3R-tantalum carbosulfide (R3̄m)
functional: HSE03
theoretical band-gap energy: 0.00 eV

Mg3HfZrTiN6 (C2)
functional: DD-RSH-CAM
theoretical band-gap energy: 2.09 eV

Ag₂NaKC₄N₄ (P2/m), at p = 8 GPa
functional: hybrid DFT (HSE06)
theoretical band-gap energy: 3.50 eV

AgCd₂Fe (P4/mmm), biaxially strained by +2% in the (001) plane
functional: DFT (PBEsol)
theoretical band-gap energy: 0.00 eV

La2ScZrP4 (P2/m)
functional: hybrid DFT (HSE06)
theoretical band-gap energy: 0.00 eV

ZrSn₂Se₆ (R3̄), (0001) in-plane biaxial strain of -3.6%, no out-of-plane cell relaxation
functional: DFT (r2SCAN)
theoretical band-gap energy: 0.45 eV

AgRbSe (P6₃/mmc), lattice parameters set to RbAgS values
functional: GW (G0W0@HSE06)
theoretical band-gap energy: 1.33 eV

HgLiKS₂ (I4̄m2)
functional: hybrid DFT (HSE06)
theoretical band-gap energy: 2.01 eV

ZnCdTe₂ (R3m), [11̄00], [0001] shear strain component = +2.25%
functional: hybrid DFT (HSE06)
theoretical band-gap energy: 1.62 eV

AlGa₂InO₆ (R3̄)
functional: HLE16
theoretical band-gap energy: 3.67 eV

TiTa₂Si₂C₅ (P3m1)
functional: hybrid DFT (HSE06)
theoretical band-gap energy: 0.00 eV

Al₇Co (P2/m)
functional: DFT (r2SCAN)
theoretical band-gap energy: 0.00 eV

Al₃ScInN₅ (R3m), ε = +2.4% along [0001], all other strain components zero
functional: hybrid DFT (HSE06)
theoretical band-gap energy: 2.52 eV

LaLuCu2O2Se2 (P4mm)
functional: hybrid DFT (HSE06)
theoretical band-gap energy: 2.13 eV

PtSn₂S₄Se₂ (C2/m), biaxially strained by +1% in the (100) plane
functional: r2SCAN50
theoretical band-gap energy: 3.05 eV

Hg₂Ag₄CaSr₅ (C2/m), lattice parameters set to Sr₅CaAg₄Zn₂ values
functional: DFT (LDA)
theoretical band-gap energy: 0.00 eV